SCAN+rVV10 predicts that tetragonal AgIn<sub>3</sub>Sb<sub>2</sub>Te<sub>2</sub> (P-4m2, #115) has a formation energy from the elements of -0.20 eV atom⁻¹. SevenNet-l3i5 (machine-learned potential) predicts that MnFeCo3Ni3 (Cccm) has a formation energy from the elements of -0.04 eV atom⁻¹.